Computed values

* the gas-phase reaction Al(iBu)Cl2 → AlHCl2 + Me2C=CH2: transition-state theory on CCSD(T)//PBE0-D3(BJ) (remark: not checked against measurements) log10 of the high-pressure-limit rate constant in s⁻¹ at 200 °C -1.8, log10 of the high-pressure-limit rate constant in s⁻¹ at 300 °C 0.7, log10 of the high-pressure-limit rate constant in s⁻¹ at 400 °C 2.5
* the gas-phase reaction PH2(NHtBu) → PH2(NH2) + Me2C=CH2: transition-state theory on PBE0-D3(BJ) (remark: not checked against measurements) log10 of the high-pressure-limit rate constant in s⁻¹ at 200 °C -17.2, log10 of the high-pressure-limit rate constant in s⁻¹ at 300 °C -11.7, log10 of the high-pressure-limit rate constant in s⁻¹ at 400 °C -7.9
* the gas-phase reaction SiH3(iPr) → SiH4 + propene: transition-state theory on ωB97M(2)//PBE0-D3(BJ) (remark: not checked against measurements) log10 of the high-pressure-limit rate constant in s⁻¹ at 200 °C -24.7, log10 of the high-pressure-limit rate constant in s⁻¹ at 300 °C -18.1, log10 of the high-pressure-limit rate constant in s⁻¹ at 400 °C -13.4
* gas-phase reaction BiH2(vinyl) → BiH + C2H4: transition-state theory on ωB97M(2)//PBE0-D3(BJ) (remark: not checked against measurements; the products need a change of spin) log10 of the high-pressure-limit rate constant in s⁻¹ at 200 °C -0.5, log10 of the high-pressure-limit rate constant in s⁻¹ at 300 °C 1.9, log10 of the high-pressure-limit rate constant in s⁻¹ at 400 °C 3.6
* gas-phase reaction PH2(OMe) → PH + MeOH: transition-state theory on PBE0-D3(BJ) (remark: not checked against measurements; the products need a change of spin) log10 of the high-pressure-limit rate constant in s⁻¹ at 200 °C -15.3, log10 of the high-pressure-limit rate constant in s⁻¹ at 300 °C -10.3, log10 of the high-pressure-limit rate constant in s⁻¹ at 400 °C -6.7
* the gas-phase reaction Si(NHEt)(OMe)3 → SiH(OMe)3 + HN=CHMe: transition-state theory on CCSD(T)//PBE0-D3(BJ) (remark: not checked against measurements) log10 of the high-pressure-limit rate constant in s⁻¹ at 200 °C -23.2, log10 of the high-pressure-limit rate constant in s⁻¹ at 300 °C -16.8, log10 of the high-pressure-limit rate constant in s⁻¹ at 400 °C -12.4
* gas-phase reaction BiH2(iPr) → BiH + C3H8: transition-state theory on PBE0-D3(BJ) (remark: not checked against measurements; the products need a change of spin) log10 of the high-pressure-limit rate constant in s⁻¹ at 200 °C -2.3, log10 of the high-pressure-limit rate constant in s⁻¹ at 300 °C 0.4, log10 of the high-pressure-limit rate constant in s⁻¹ at 400 °C 2.4
* gas-phase reaction TaF4(OtBu) → TaF4(OH) + Me2C=CH2: transition-state theory on ωB97M-V//PBE0-D3(BJ) (remark: not checked against measurements) log10 of the high-pressure-limit rate constant in s⁻¹ at 200 °C -2.2, log10 of the high-pressure-limit rate constant in s⁻¹ at 300 °C 0.7, log10 of the high-pressure-limit rate constant in s⁻¹ at 400 °C 2.7
* gas-phase reaction Hf(NMe2)3(OtBu) → Hf(NMe2)3(OH) + Me2C=CH2: transition-state theory on ωB97M-V//PBE0-D3(BJ) (remark: not checked against measurements) log10 of the high-pressure-limit rate constant in s⁻¹ at 200 °C -15.3, log10 of the high-pressure-limit rate constant in s⁻¹ at 300 °C -10.2, log10 of the high-pressure-limit rate constant in s⁻¹ at 400 °C -6.7
* the gas-phase reaction BCl2(NHEt) → BHCl2 + HN=CHMe: transition-state theory on CCSD(T)//PBE0-D3(BJ) (remark: not checked against measurements) log10 of the high-pressure-limit rate constant in s⁻¹ at 200 °C -14.6, log10 of the high-pressure-limit rate constant in s⁻¹ at 300 °C -9.8, log10 of the high-pressure-limit rate constant in s⁻¹ at 400 °C -6.4
* the gas-phase reaction B(NEtMe)3 → B(NHMe)(NEtMe)2 + C2H4: transition-state theory on PBE0-D3(BJ) (remark: not checked against measurements) log10 of the high-pressure-limit rate constant in s⁻¹ at 200 °C -18.4, log10 of the high-pressure-limit rate constant in s⁻¹ at 300 °C -12.8, log10 of the high-pressure-limit rate constant in s⁻¹ at 400 °C -8.8
* the gas-phase reaction Nb(NEtMe)5 → NbH(NEtMe)4 + MeN=CHMe: transition-state theory on ωB97M(2)//PBE0-D3(BJ) (remark: not checked against measurements) log10 of the high-pressure-limit rate constant in s⁻¹ at 200 °C -2.5, log10 of the high-pressure-limit rate constant in s⁻¹ at 300 °C 0.2, log10 of the high-pressure-limit rate constant in s⁻¹ at 400 °C 2.2
* gas-phase reaction B(nBu)Cl2 → BHCl2 + C4H8, C4H8: 1-butene: transition-state theory on ωB97M(2)//PBE0-D3(BJ) (remark: not checked against measurements) log10 of the high-pressure-limit rate constant in s⁻¹ at 200 °C -4.9, log10 of the high-pressure-limit rate constant in s⁻¹ at 300 °C -1.8, log10 of the high-pressure-limit rate constant in s⁻¹ at 400 °C 0.4
* the gas-phase reaction Ga(vinyl)3 → GaH(vinyl)2 + C2H2: transition-state theory on ωB97M-V//PBE0-D3(BJ) (remark: not checked against measurements) log10 of the high-pressure-limit rate constant in s⁻¹ at 200 °C -11.0, log10 of the high-pressure-limit rate constant in s⁻¹ at 300 °C -6.6, log10 of the high-pressure-limit rate constant in s⁻¹ at 400 °C -3.4
* gas-phase reaction Mg(OtBu)2 → Mg(OH)(OtBu) + Me2C=CH2: transition-state theory on CCSD(T)//PBE0-D3(BJ) (remark: not checked against measurements) log10 of the high-pressure-limit rate constant in s⁻¹ at 200 °C -15.5, log10 of the high-pressure-limit rate constant in s⁻¹ at 300 °C -10.2, log10 of the high-pressure-limit rate constant in s⁻¹ at 400 °C -6.5
* the gas-phase reaction AsH2(NCO) → AsH + HNCO: transition-state theory on PBE0-D3(BJ) (remark: not checked against measurements; the products need a change of spin) log10 of the high-pressure-limit rate constant in s⁻¹ at 200 °C -9.5, log10 of the high-pressure-limit rate constant in s⁻¹ at 300 °C -5.5, log10 of the high-pressure-limit rate constant in s⁻¹ at 400 °C -2.6